Computed values

r2SCAN+rVV10 gives RbI(100) [Fm-3m] with an IrO2(110) [P42/mnm] overlayer (remark: this method failed a lab check: work of separation) a work of separation of 0.809 J/m².

r2SCAN+rVV10 with HSE06 band edges gives a SrZrO3(001) [Pnma]/ZnSe(110) [F-43m] stack a valence offset (film less substrate) of -2.38 eV and a conduction offset (film less substrate) of 0.583 eV.

HSE06 with spin–orbit coupling gives the InGaAs (50% In)–Al0.125Ga0.875As0.625Sb0.375 heterointerface grown on InP(001) an electron barrier from the first layer into the second of 0.443 eV, a hole barrier from the first layer into the second of -0.286 eV, a calculated first layer's gap of 0.652 eV and a calculated second layer's gap of 0.809 eV.

r2SCAN+rVV10 with HSE06 band edges gives the ZrNi3(10-10) [P63/mmc]/HfO2(10-1) [P21/c] interface (remark: this method failed a lab check: a barrier's change between two metals on one substrate) an electron barrier of 1.59 eV and a hole barrier of 4.08 eV.

r2SCAN+rVV10 with HSE06 band edges predicts that Fm-3m Al(110) on Pm-3m TlBr(110) (remark: this method failed a lab check: a barrier's change between two metals on one substrate) has an electron barrier of -0.210 eV and a hole barrier of 2.06 eV.

r2SCAN predicts that Sc3InO (Pm-3m) has a shear modulus of 68 GPa and a Young's modulus of 168 GPa.

r2SCAN+rVV10 predicts that AlGaN2(010) [Pmc21] [wurtzite (10-10)] with a Ta2N(0001) [P-31m] overlayer, fit 2 (remark: this method failed a lab check: work of separation) has a work of separation of 4.19 J/m².

r2SCAN gives the Na/AlAs(001) interface an interface energy of -0.235 J/m².

r2SCAN+rVV10 predicts that P42/nmc HfO2(001) on R3m GeTe(11-20) has a work of separation of 0.375 J/m², a shortest distance across of 2.07 Å and an interface dipole of -0.169 eV.

r2SCAN+rVV10 with HSE06 band edges predicts that Fm-3m MgS(100) on I-4 ZnGa2S4(100) has a valence offset (film less substrate) of 2.32 eV and a conduction offset (film less substrate) of 2.58 eV.

r2SCAN+rVV10 with HSE06 band edges gives the Nb2Se(001) [C2/m]/Al2O3(01-12) [R-3c] interface (remark: this method failed a lab check: a barrier's change between two metals on one substrate) an electron barrier of 3.51 eV and a hole barrier of 4.68 eV.

r2SCAN+rVV10 with HSE06 band edges predicts that a NaAlF4(010) [Cmcm]/LaSb5O12(10-14) [R-3m] stack has a valence offset (film less substrate) of -2.14 eV and a conduction offset (film less substrate) of 2.45 eV.

HSE06 with spin–orbit coupling predicts that the InAsSb (12.5% Sb)–In0.4375Al0.5625As0.875Sb0.125 heterointerface grown on GaSb(001) has an electron barrier from the first layer into the second of 0.660 eV, a hole barrier from the first layer into the second of 0.143 eV, a calculated first layer's gap of 0.135 eV and a calculated second layer's gap of 0.938 eV.

r2SCAN+rVV10 with HSE06 band edges predicts that a CaF2(111) [Fm-3m]/AgCl(100) [Fm-3m] stack, fit 2 has a valence offset (film less substrate) of -3.74 eV and a conduction offset (film less substrate) of 3.40 eV.

HSE06 with spin–orbit coupling predicts that the GaAsP (50% P)–ZnSSe (62.5% Se) heterointerface grown on GaAs0.5P0.5(110) has a hole barrier from the first layer into the second of 0.935 eV, a calculated first layer's gap of 2.01 eV and a calculated second layer's gap of 2.62 eV.

r2SCAN+rVV10 gives BN(0001) [P63/mmc] with a Ti3Al(10-10) [P63/mmc] overlayer, fit 2 a shortest distance across of 2.25 Å and an interface dipole of 0.667 eV.